Simulation summary

Formula; Symmetry; Theory; N(EF) [per eV per atom]
orthorhombic La5Ru2Te2; Cmce; r2SCAN+rVV10; 0.80